DFT results

With r2SCAN, we obtain for ZrPd6Ag in P4/mmm a formation energy of -0.47 eV per atom. Calculations on Ba2PtRhN2 in #47 with r2SCAN yield a shear modulus of 43.3 GPa, a Young's modulus of 114 GPa, a Poisson ratio of 0.31, a density of 8.00 g/cm³, a hydrostatic bulk modulus of 94.9 GPa and a universal anisotropy index of 2.0.